First-principles data

1. Ag3Cd (Pnnm), (100) facet, d_slab = 7.5 Å: MACE-MPA-0 (machine-learned potential) surface energy 0.7 J/m²
2. Sc2TiSiO7 (Cm), (010) facet, d_slab = 8.7 Å: PW91 (remark: doubtful: it includes the strain energy of another functional's geometry) surface energy 1.3 J/m²
3. TaNbAsP (Imm2), (010) facet, d_slab = 6.8 Å: SevenNet-l3i5 (machine-learned potential) surface energy 2.1 J/m²
4. Al2AsSb (Cm), (010) facet, d_slab = 10.6 Å: DFT-PBEsol surface energy 0.6 J/m²